First-principles data

We ran r²SCAN+rVV10 on the etch step *Pt + *Cl → PtCl(g) (the Pt is an adatom, and takes Cl from the terrace) on Pt(111) with 0.9 Cl/nm² on the terrace (1.07 nm² cell) (remark: its electronic state is in doubt; the saddle may be that of another motion) and found that its Pt-Cl distance at the transition state (a bond that the reaction forms) is 4.00 Å, its Pt-Cl distance at the transition state (a bond that the reaction breaks, shortest of 3) is 2.32 Å, its Pt-Cl distance at the transition state (a bond that the reaction breaks, longest of 3) is 3.11 Å and its lower bound on the transition state's imaginary frequency is 67 cm-1.